Formula  Symmetry  System  Method  Remark  Result
IrOTi3  Cmcm  -  HSE06  -  near-Fermi-level density of states (DOS, window half-width ≈ 0.4 eV) 0.456 states/eV per atom
Hf9TiIn2  P4/mmm  Ta substituting for Hf (site 2 of 4), 1 in 18  r2SCAN  -  near-Fermi-level density of states (DOS, window half-width ≈ 0.4 eV) 0.998 states/eV per atom
GaIn2SSe2  P3m1  Se-site Br (Br_Se) (site 2 of 4), 1 out of 16  r2SCAN+rVV10  -  energy of substitution 0.70 eV
Ag4CuLa8Mg2Zn  P2/m  -  r2SCAN  -  mean atomic volume 28.0 Å3/atom
HfZr4Zn  P4/mmm  (110) surface, 4.4 Å film  PET-OMat-S (machine-learned potential)  -  surface energy per unit area 1.30 J/m²
MoP4TaW2  P-6m2  P-site Cl (Cl_P) (next to 3 Ta and 3 W), 1 out of 16  rev-vdW-DF2  -  near-Fermi-level density of states (DOS, window half-width ≈ 0.4 eV) 0.466 states/eV per atom
Bi2F8Ni  C2/m  isolated sheet, 1 monolayer  rVV10  not the ground state  ionization potential (IP) 7.49 eV
BeHgTe3Zn  Imm2  (010) facet, 4.3 Å thick  LDA  -  ionization potential (IP) 5.12 eV